First-principles data

Pt2PdGa [P4/mmm] was studied in GGA-PBEsol, where its mean ρ$_{0}$ × λ over crystal directions equals 8.372 10⁻¹⁶ Ω m², its in-plane ρλ product equals 7.495 10⁻¹⁶ Ω m², its product of resistivity and electron mean free path along the c direction equals 10.93 10⁻¹⁶ Ω m², its Hill-averaged Poisson ratio equals 0.373, its longitudinal sound speed in the polycrystalline material equals 4.358 km/s and its isotropic aggregate V$_{S}$ equals 1.958 km/s.
Within GGA-PBEsol, Pt2AuCu [P4/mmm] is found to have a mean ρ$_{0}$ × λ over crystal directions of 7.091 10⁻¹⁶ Ω m², an in-plane ρλ product of 6.355 10⁻¹⁶ Ω m², a product of resistivity and electron mean free path along the c direction of 9.227 10⁻¹⁶ Ω m², a Hill-averaged Poisson ratio of 0.393, a longitudinal sound speed in the polycrystalline material of 4.005 km/s and an isotropic aggregate V$_{S}$ of 1.680 km/s.
Within GGA-PBEsol, Ti$_{2}$MoSn [P4/mmm] is found to have a mean ρ$_{0}$ × λ over crystal directions of 16.59 10⁻¹⁶ Ω m², an in-plane ρλ product of 19.38 10⁻¹⁶ Ω m², a product of resistivity and electron mean free path along the c direction of 12.89 10⁻¹⁶ Ω m², a Hill-averaged Poisson ratio of 0.314, a longitudinal sound speed in the polycrystalline material of 5.565 km/s and an isotropic aggregate V$_{S}$ of 2.899 km/s.
TaRhNi$_{2}$ [I$\bar{4}$m2] was studied in GGA-PBEsol, where its mean ρ$_{0}$ × λ over crystal directions equals 11.23 10⁻¹⁶ Ω m², its in-plane ρλ product equals 10.87 10⁻¹⁶ Ω m², its product of resistivity and electron mean free path along the c direction equals 12.01 10⁻¹⁶ Ω m², its Hill-averaged Poisson ratio equals 0.325, its longitudinal sound speed in the polycrystalline material equals 5.498 km/s and its isotropic aggregate V$_{S}$ equals 2.798 km/s.
Within GGA-PBEsol, YNi$_{2}$Al [P4/mmm] is found to have a mean ρ$_{0}$ × λ over crystal directions of 9.232 10⁻¹⁶ Ω m², an in-plane ρλ product of 9.809 10⁻¹⁶ Ω m², a product of resistivity and electron mean free path along the c direction of 8.260 10⁻¹⁶ Ω m², a Hill-averaged Poisson ratio of 0.342, a longitudinal sound speed in the polycrystalline material of 5.115 km/s and an isotropic aggregate V$_{S}$ of 2.504 km/s.
PtCu$_{2}$Al [P4/mmm] was studied in GGA-PBEsol, where its mean ρ$_{0}$ × λ over crystal directions equals 8.447 10⁻¹⁶ Ω m², its in-plane ρλ product equals 8.053 10⁻¹⁶ Ω m², its product of resistivity and electron mean free path along the c direction equals 9.366 10⁻¹⁶ Ω m², its Hill-averaged Poisson ratio equals 0.341, its longitudinal sound speed in the polycrystalline material equals 4.939 km/s and its isotropic aggregate V$_{S}$ equals 2.429 km/s.
MoIr$_{2}$Cu [I4/mmm] was studied in GGA-PBEsol, where its mean ρ$_{0}$ × λ over crystal directions equals 9.423 10⁻¹⁶ Ω m², its in-plane ρλ product equals 10.59 10⁻¹⁶ Ω m², its product of resistivity and electron mean free path along the c direction equals 7.718 10⁻¹⁶ Ω m², its Hill-averaged Poisson ratio equals 0.318, its longitudinal sound speed in the polycrystalline material equals 5.421 km/s and its isotropic aggregate V$_{S}$ equals 2.802 km/s.
Within GGA-PBEsol, SrAu4Ag [F-43m] is found to have a mean ρ$_{0}$ × λ over crystal directions of 19.36 10⁻¹⁶ Ω m², a Hill-averaged Poisson ratio of 0.357, a longitudinal sound speed in the polycrystalline material of 3.369 km/s, an isotropic aggregate V$_{S}$ of 1.587 km/s and a Θ$_{D}$ (elastic) of 196.0 K.
Within GGA-PBEsol, SrPtSi2 [R-3m] is found to have a mean ρ$_{0}$ × λ over crystal directions of 17.81 10⁻¹⁶ Ω m², an in-plane ρλ product of 14.51 10⁻¹⁶ Ω m², a product of resistivity and electron mean free path along the c direction of 32.76 10⁻¹⁶ Ω m², a Hill-averaged Poisson ratio of 0.343, a longitudinal sound speed in the polycrystalline material of 4.298 km/s and an isotropic aggregate V$_{S}$ of 2.103 km/s.
Within GGA-PBEsol, ZrAgCd$_{2}$ [P4/mmm] is found to have a mean ρ$_{0}$ × λ over crystal directions of 9.480 10⁻¹⁶ Ω m², an in-plane ρλ product of 8.102 10⁻¹⁶ Ω m², a product of resistivity and electron mean free path along the c direction of 14.37 10⁻¹⁶ Ω m² and a Hill-averaged Poisson ratio of 0.356.
Within GGA-PBEsol, LaPtNiAl [R3m] is found to have a mean ρ$_{0}$ × λ over crystal directions of 12.99 10⁻¹⁶ Ω m², an in-plane ρλ product of 11.32 10⁻¹⁶ Ω m², a product of resistivity and electron mean free path along the c direction of 18.44 10⁻¹⁶ Ω m², a Hill-averaged Poisson ratio of 0.340, a longitudinal sound speed in the polycrystalline material of 3.989 km/s and an isotropic aggregate V$_{S}$ of 1.963 km/s.
LaTiN$_{2}$ [R$\bar{3}$m] was studied in GGA-PBEsol, where its mean ρ$_{0}$ × λ over crystal directions equals 11.98 10⁻¹⁶ Ω m², its in-plane ρλ product equals 12.20 10⁻¹⁶ Ω m², its product of resistivity and electron mean free path along the c direction equals 11.58 10⁻¹⁶ Ω m², its Hill-averaged Poisson ratio equals 0.247, its longitudinal sound speed in the polycrystalline material equals 7.049 km/s and its isotropic aggregate V$_{S}$ equals 4.085 km/s.